DFT results

Compound; Case; Theory; Remark; In 1s XPS binding energy shift (initial-state approximation) referenced to the mean of all In sites in the defect-free film [eV]; In 1s binding energy shift in the initial-state approximation, relative to the same atom without the defect [eV]
amorphous In-Ga-Zn oxide (In:Ga:Zn = 3:1:1); "In atom (bonded to 5 O; 3.32 Å from the defect) at an O vacancy with one H 2.7 Å away (charge -1; as H on metal; the missing O was bonded to 2 In and 1 Ga; the metals nearest to the vacant site are In at 1.5 Å, Ga at 1.7 Å, In at 2.9 Å, Zn at 3.2 Å and In at 3.3 Å)"; r2SCAN; "not checked against measurements; a learned potential made the glass; metals trap two of the electrons, and in HSE06 such forms are almost never as stable as charge +1; includes a lasting rearrangement of the glass; without the cell's charged background, about 0.2 eV higher per unit of positive charge; with the core hole its sign may differ"; 0.59; 0.28